Simulation summary

NiSi₂(111)/TiN(111) coincidence interface with Si and N terminations respectively, B on a Si site, solute on an Si site 2.0 Å from the interface, one per 0.88 nm², 7:12 cell match, 10.9° rotation, TiN strain -2.8% and -2.8% by r2SCAN (remark: not checked against measurements; an idealized interface, with no sites tried inside the TiN) => bulk-to-segregation-site energy difference for the solute, substitutional in bulk NiSi₂ as reference (negative = exothermic segregation) -0.80 eV